Computed values

Crystal & Space group & System & Functional & Remark & Result & expt. \\
\hline
calcium hydride fluoride & P4222, no. 93 & - & WC & - & calculated VBM–CBM gap 3.25 eV & - \\
Au2CdSiS3Te & Cm, no. 8 & - & B3LYP & - & calculated minimum vertical band gap 1.862 eV & - \\
FeMnSb2O8 & Cmmm, no. 65 & - & r²SCAN & - & heat of formation -1.74 eV/atom & - \\
neon & Fm-3m, no. 225 & - & HSE03 & - & effective mass of electrons 0.77 m_e & Ne (solid, Fm-3m): electron mass 0.5 m_e (from Wannier series of Xe impurity, impurity exciton spectra) \\
Fe2Pt3Mn2 & C2/m & - & PBEsol & not the ground state & heat of formation -0.10 eV/atom & - \\
ordered In0.25Ga0.75Te0.5Se0.5 & Cm, no. 8 & - & PET-OMat-S+D3(BJ) (machine-learned potential) & - & heat of formation -0.37 eV/atom & - \\
Ba3ZrTi2O9 & Amm2, no. 38 & (001) biaxial strain, ε = +1% & Hartree-Fock & - & calculated minimum vertical band gap 12.36 eV & - \\
wurtzite GaAs & P63mc & +1.5% biaxial strain in the (11-20) plane & PBEsol & - & calculated VBM–CBM gap 0.15 eV & unstrained GaAs (cubic, F-43m): band gap 1.4 eV (298 K) \\
Ag4Cu2Sn2SOTe6 & Cm, no. 8 & - & r²SCAN & - & heat of formation -0.21 eV/atom & - \\
AlBNSb & P3m1, no. 156 & - & r²SCAN & - & near-Fermi-level density of states (DOS, window half-width ≈ 0.4 eV) 0.147 states/eV per atom & - \\
ordered CaAgBiSe1.5S1.5 & Pm, no. 6 & - & PBEsol & doubtful & effective mass of electrons 0.36 m_e & - \\
ordered RbMo0.5W0.5Cl6 & R-3m, no. 166 & (0001) biaxial strain, ε = +4.5% & HSE06 & - & largest local magnetic moment (spin contribution) 0.875 μB & - \\